Computed values

crystal & space group & theory & result \\
\hline
CuBSe2 & Pna21 & HSE06 & calculated E_g^dir 2.97 eV; calculated band-gap energy (incl. SOC) 2.62 eV; calculated density 5.66 g/cm³; energy relative to the most stable decomposition products -5 meV/atom \\
sulvanite-type copper tantalum telluride & - & HSE06 & calculated E_g^dir 2.32 eV; calculated density 6.69 g/cm³; energy relative to the most stable decomposition products -100 meV/atom \\